* heavily B-doped Si$_{3}$Ge (P-4m2) with 1.56% substitution on the Ge sublattice (1.9×10²⁰ cm⁻³), ordered alloy, neutral dopants in a periodic supercell, undoped r2SCAN lattice parameters, without SOC: DFT-r2SCAN (remark: the same calculation in HSE06 missed its lab check) rigid-band optical mass of the undoped host at the same hole density 0.315 mₑ, unscreened ħω_p (undoped host, rigid bands, same hole concentration) 0.908 eV
* 2H-WS2 (P63/mmc) with As on 1% of the S sites (3.7×10²⁰ cm⁻³), bulk layered crystal, periodic array of neutral dopants, at the undoped r2SCAN+rVV10 lattice, no spin-orbit coupling: r2SCAN on r2SCAN+rVV10 geometries (remark: the same calculation in HSE06 missed its lab check) rigid-band optical mass of the undoped host at the same hole density 0.712 mₑ, unscreened ħω_p (undoped host, rigid bands, same hole concentration) 0.844 eV
* Te-doped Si (Fd-3m, 3.9×10²⁰ cm⁻³, 0.781 at.% substitutional Te), neutral dopants arranged periodically, fixed undoped r2SCAN cell, without spin-orbit interaction: TASK on r2SCAN geometries (remark: the same calculation in HSE06 missed its lab check) electron optical mass (pristine host, rigid-band model, same carrier concentration) 0.349 mₑ, bare plasma frequency ω$_{p}$ of the pristine host under rigid-band n-type doping to the same carrier density 1.75 eV
* heavily As-doped Si$_{3}$Ge (P-4m2) with 2.08% substitution on the Ge sublattice (2.5×10²⁰ cm⁻³), ordered alloy, neutral dopants in a periodic supercell, undoped r2SCAN lattice parameters, without SOC: TASK on r2SCAN geometries (remark: the same calculation in HSE06 missed its lab check; the sampled k-points may miss some valleys) m*$_{e}$,opt of the undoped host at matched carrier density with jellium compensation 0.446 mₑ, Drude plasma frequency of the pristine host with the same electron concentration and a uniform compensating background 0.881 eV
* Re-substituted 2H-MoSe$_{2}$ (P63/mmc, 3.12% of Mo replaced, N_Re = 5.0×10²⁰ cm⁻³), bulk layered compound, periodic impurities in the neutral charge state, lattice vectors from r2SCAN+rVV10 before doping, SOC off: r2SCAN on r2SCAN+rVV10 geometries (remark: the same calculation in HSE06 missed its lab check) electron optical mass (pristine host, rigid-band model, same carrier concentration) 0.668 mₑ, bare plasma frequency ω$_{p}$ of the pristine host under rigid-band n-type doping to the same carrier density 1.02 eV
* heavily aluminum-doped SiGe (F-43m, 1.5×10²¹ dopant atoms/cm³ on 6.25% of the germanium sites), ordered alloy, neutral dopants in a periodic supercell, undoped r2SCAN lattice parameters, without SOC: LAK on r2SCAN geometries (remark: the same calculation in HSE06 missed its lab check) rigid-band optical mass of the undoped host at the same hole density 0.363 mₑ, unscreened ħω_p (undoped host, rigid bands, same hole concentration) 2.36 eV
* heavily As-doped Si$_{3}$Ge (P-4m2) with 2.08% substitution on the Si sublattice (7.5×10²⁰ cm⁻³), ordered alloy, periodic array of neutral dopants, site beside 2 Si and 2 Ge, at the undoped r2SCAN lattice, site symmetry mm2, no spin-orbit coupling: TASK on r2SCAN geometries (remark: the same calculation in HSE06 missed its lab check; another form is close in energy, and other methods may prefer it) electron optical mass (pristine host, rigid-band model, same carrier concentration) 0.433 mₑ, bare plasma frequency ω$_{p}$ of the pristine host under rigid-band n-type doping to the same carrier density 1.55 eV
* Ga-doped 4H-SiC (P6₃mc, 1.56% of Si sites substituted, 7.6×10²⁰ cm⁻³), dopants: neutral and periodic, site: hexagonal, neighbors: 4 C, lattice: undoped r2SCAN, site symmetry: 3m, SOC: off: DFT-r2SCAN (remark: the same calculation in HSE06 missed its lab check; another form is close in energy, and other methods may prefer it) rigid-band optical mass of the undoped host at the same hole density 1.10 mₑ, unscreened ħω_p (undoped host, rigid bands, same hole concentration) 0.972 eV
* As-doped Si (Fd-3m, 9.2×10²⁰ cm⁻³, 1.85 at.% substitutional As), neutral dopants arranged periodically, fixed undoped r2SCAN cell, without spin-orbit interaction: HSE06 on r2SCAN geometries (remark: this method missed its lab check) electron optical mass (pristine host, rigid-band model, same carrier concentration) 0.355 mₑ, bare plasma frequency ω$_{p}$ of the pristine host under rigid-band n-type doping to the same carrier density 1.89 eV
* Ga-substituted 3C-SiC (F-43m) at a doping level of 3.0×10²¹ atoms/cm³ (6.25% of Si lattice positions), neutral dopants arranged periodically, fixed undoped r2SCAN cell, without spin-orbit interaction: DFT-r2SCAN (remark: the same calculation in HSE06 missed its lab check) rigid-band optical mass of the undoped host at the same hole density 0.734 mₑ, unscreened ħω_p (undoped host, rigid bands, same hole concentration) 2.38 eV
* 3C polytype of SiC (F-43m) in which tellurium substitutes for 0.926% of the carbon atoms (4.5×10²⁰ dopants per cm³), neutral dopants arranged periodically, fixed undoped r2SCAN cell, without spin-orbit interaction: DFT-r2SCAN (remark: the same calculation in HSE06 missed its lab check) electron optical mass (pristine host, rigid-band model, same carrier concentration) 0.350 mₑ, bare plasma frequency ω$_{p}$ of the pristine host under rigid-band n-type doping to the same carrier density 1.88 eV
* As-substituted 3C-SiC (F-43m) at a doping level of 1.5×10²¹ atoms/cm³ (3.12% of C lattice positions), neutral dopants arranged periodically, fixed undoped r2SCAN cell, without spin-orbit interaction: TASK on r2SCAN geometries (remark: the same calculation in HSE06 missed its lab check) electron optical mass (pristine host, rigid-band model, same carrier concentration) 0.348 mₑ, bare plasma frequency ω$_{p}$ of the pristine host under rigid-band n-type doping to the same carrier density 2.45 eV